## loss of one O atom from adsorbed RuO4 to the Ru(0001) surface, leaving RuO3* and O*, at a silicon precoverage of 11.8 atoms per nm², surface cell area 1.02 nm²
rev-vdW-DF2 results
remark: this method missed its lab check on clean surfaces' barriers; the layer has a lower arrangement that the search missed; the barrier may be too high, as the path starts above the reactants' lowest state; the saddle has no imaginary mode on a rigid slab; the surface itself rearranges; the layer rearranges into a lower form than its reference
ETS relative to the gas-phase reactant: -8.25 eV